Computed values

When substitutional Sn on the P site (site 2 of 2) in In₅P₃As₂ in C2/m (1 in 9) is calculated with LDA (remark: doubtful: it includes the strain energy of another functional's geometry), the energy of substitution is 0.50 eV.